According to DFT (r2SCAN), Cu4Si3Sr in P4/mmm, tetragonal has a bulk modulus of 103 GPa.